GGA-PBE gives 4H-SiC (P63mc) (started as P63mc) (remark: doubtful: it includes the strain energy of another functional's geometry) a structural energy difference relative to the R3m form of 0.14 meV atom⁻¹.